Calculated properties

At the r²SCAN level, tetragonal Sr2AgSn8 [P4/mmm] shows an optical reflectivity R at 450 nm of 74 %, an optical reflectivity R at 550 nm of 79 %, an optical reflectivity R at 633 nm of 81 % and an optical reflectivity R at 650 nm of 81 %. At the r²SCAN level, monoclinic AgAu6Al2 [C2/m] shows an Ag 4d PDOS per atom integrated over occupied states of 9.9, a silver 4d band centre (filled states only, Fermi level at zero) of -4.39 eV, an Au 5d PDOS per atom integrated over occupied states of 9.7, a gold 5d band centre (filled states only, Fermi level at zero) of -4.76 eV, an Al 3p PDOS per atom integrated over occupied states of 2.3 and an aluminum 3p band centre (filled states only, Fermi level at zero) of -4.28 eV. According to r²SCAN+rVV10, rhombohedral Ba8PN3I4 [R-3m] has a Bader volume averaged over Ba sites of 28.7 Å3, a Bader volume averaged over P sites of 38.3 Å3, a Bader volume averaged over N sites of 23.9 Å3 and a Bader volume averaged over I sites of 48.9 Å3. According to r²SCAN, rhombohedral AuRuF6 [R-3] has a band gap pressure coefficient of -59.2 meV/GPa, a theoretical derivative of the band gap with respect to ln V of 1.21 eV, a theoretical a_V (lowest direct gap) of 1.20 eV, a d(log moment)/d(log volume) of 0.02 and a bulk modulus (K) of 20.4 GPa.